Simulation summary

formula	symmetry	case	theory	formation energy [eV/atom]
hexagonal W2AlC	P63/mmc, #194	-	r2SCAN	0.0
columbite CuNb2O6	-	-	r²SCAN+U	-2.5
monoclinic LaAg4In3(SeO4)8	C2/m, #12	-	r2SCAN	-1.0
orthorhombic Sc6Mg5Hg	Cmmm, #65	-	r²SCAN+rVV10	-0.1
Ca3PbS4	Pmmm	-	r²SCAN+rVV10	-2.0
monoclinic GeIrSe	P21/c, #14	-	r²SCAN+rVV10	-0.4
Mg2CdO3	Immm	-	HSE06	-2.1
cubic Hf3V3N	Fd-3m, #227	-	r²SCAN+rVV10	-0.6
monoclinic ZnSnSbP	Cc, #9	-	HSE06	-0.2
triclinic Ba18Sr35SnO54	P1, #1	-	r2SCAN	-2.8
monoclinic Cu16Hg7Ge9S32	Cm, #8	no spin	r²SCANh	-0.4
La3N2	P-3m1	-	r²SCAN+D4	-1.3
orthorhombic BaCaSn	Pnma, #62	-	r2SCAN	-0.8
InAsO3	R-3	-	HSE06+D3	-1.4
rhombohedral Y8C3O	R-3m, #166	-	rev-vdW-DF2	-0.8
tetragonal FeSn2	I4/mcm, #140	-	r2SCAN	0.1